Calculated properties

Calculations on Ag2SnTe2Se (Cmc2_1, #36) with HSE06+D3 yield a formation energy of -0.15 eV/atom.

Calculations on Ba2GdCu3O6 (P4/mmm, #123) with r²SCAN+U yield a volume of 14.8 Å³/atom.

Calculations on CsZnCl3 (C2/m, #12) with r²SCAN+rVV10 yield a volume of 29.9 Å³/atom.

Calculations on KHg2Cl5 (P21/m) with DD-RSH-CAM with spin-orbit coupling yield a calculated excess of the least direct gap over the band gap by DD-RSH-CAM of 0.42 eV.